DFT results

When Cd$_{10}$SSe$_{9}$ (Cm) is calculated with SevenNet-0 (machine-learned potential), the bulk modulus is 45 GPa.
When NbSn2 (Fddd) (-1.2% uniaxial strain along [001]) is calculated with LDA, the density of states within about 0.4 eV of the Fermi level is 0.522 states/eV per atom.